Computed values

FeIr5 (Cmmm)
functional: revTPSS
net magnetic moment μ: 0.00 μ_B/atom

SrLa2WO7(100) surface (P2_1/c)
functional: DD-RSH-CAM, as a correction to r2SCAN+rVV10
remark: about 1.1 eV more on a face of like energy
DD-RSH-CAM ionization potential: 5.24 eV
EA (DD-RSH-CAM): -0.32 eV

Na2CdF4 (Pbam)
functional: r2SCAN+rVV10
formation energy per atom: -2.76 eV per atom

Sr2CdO3 (Cmcm), (001) surface
functional: DFT-r2SCAN
surface energy γ: 0.52 J m⁻²